Relaxed structures from a DFT study of the aqueous cleavage of the Si-N bond of Si(SiH3)3-NHSiH3 (a cluster model of silicon-rich nitride) by water (helped by H3PO4); 3 further explicit waters

They can include metastable forms and fragments. Learned potentials proposed many of the starting structures.

The reactants' complex (24 H, 1 N, 8 O, 1 P and 5 Si atoms, singlet), relaxed in B3LYP-D4 in a continuum of water:
39
pbc="F F F"
Si 1.391 0.563 -3.352
Si -0.469 -0.324 -2.221
Si -0.213 -2.64 -1.918
Si -2.493 0.125 -3.332
N -0.538 0.487 -0.56
Si -0.832 2.275 -0.446
O 2.199 2.145 1.262
O 1.917 -0.976 3.105
P 1.554 -1.54 1.664
O 2.684 -2.661 1.447
O 1.71 -0.439 0.634
O 0.248 -2.278 1.666
O -2.007 -0.948 1.301
O 0.87 1.356 3.575
O -1.84 1.026 3.2
H 1.128 1.943 -3.829
H 1.657 -0.318 -4.518
H 2.569 0.566 -2.449
H 1.118 -2.974 -1.362
H -1.288 -3.184 -1.053
H -0.335 -3.231 -3.277
H -2.535 -0.742 -4.536
H -3.637 -0.199 -2.442
H -2.577 1.548 -3.746
H -1.259 -0.01 0.029
H 0.218 2.925 -1.251
H -0.78 2.642 0.978
H -2.171 2.495 -1.027
H 2.156 1.188 1.016
H 3.135 2.322 1.44
H 1.49 -0.076 3.322
H 3.587 -2.308 1.38
H 0.367 0.215 -0.064
H -1.209 -1.53 1.462
H -2.754 -1.538 1.117
H 1.253 1.814 2.791
H -0.102 1.28 3.408
H -1.979 0.289 2.557
H -2.23 0.713 4.029

The products' complex (24 H, 1 N, 8 O, 1 P and 5 Si atoms, singlet), relaxed in B3LYP-D4 in a continuum of water:
39
pbc="F F F"
Si -0.528 -3.926 -0.062
Si 0.765 -2.189 -0.984
Si 2.445 -1.564 0.551
Si 1.833 -2.95 -2.935
N 0.469 1.782 -0.876
Si 1.71 2.59 -1.917
O -0.197 -0.89 -1.412
O -2.687 1.336 1.43
P -2.357 -0.129 1.273
O -2.426 -0.693 -0.118
O -0.95 -0.45 1.945
O -3.364 -1.03 2.142
O -2.072 2.959 -0.66
O 0.794 1.546 1.922
O -1.187 3.098 2.842
H -1.661 -4.278 -0.959
H 0.334 -5.129 0.099
H -1.076 -3.565 1.271
H 3.002 -0.232 0.189
H 3.549 -2.562 0.49
H 1.957 -1.502 1.952
H 0.844 -3.401 -3.952
H 2.658 -1.868 -3.54
H 2.728 -4.091 -2.607
H 0.283 0.789 -1.159
H 1.155 2.613 -3.284
H 1.901 3.946 -1.367
H 2.934 1.771 -1.825
H 0.74 1.74 0.133
H -1.082 -0.812 -0.931
H -3.454 -0.743 3.066
H -0.467 2.265 -0.891
H -0.271 0.288 1.928
H -2.658 2.762 -1.406
H -2.376 2.366 0.074
H 0.218 2.242 2.337
H 1.589 1.466 2.471
H -1.293 3.957 2.406
H -1.801 2.486 2.362
